Computed values

* substitutional W at the Ti site 3.1 Å below the Si/Ti-terminated TiSi(210) surface, setting with a > c > b: rev-vdW-DF2 vertical offset of W above the highest atoms of the clean substrate -3.13 angstrom, off-centre displacement of the tungsten atom 0.04 angstrom, W–Si nearest-neighbour distance 2.57 angstrom, W–Ti nearest-neighbour distance 2.88 angstrom, Bader charge on W 0.07 e, maximum relaxation distance of any host atom 0.11 angstrom